Simulation summary

Calculations on a sheet of PbFI (under +1.5% of biaxial strain in its plane) with DFT-LDA yield a computed largest eigenvalue gap in the neighborhood of the Fermi level of 2.016 eV and a computed gap between the highest occupied and lowest unoccupied levels of 2.016 eV.

Calculations on phosphorus substituting for oxygen in tetragonal O4SrW (1 in 16) with r²SCAN yield a computed largest eigenvalue gap in the neighborhood of the Fermi level of 1.588 eV and a computed gap between the highest occupied and lowest unoccupied levels of 0.807 eV.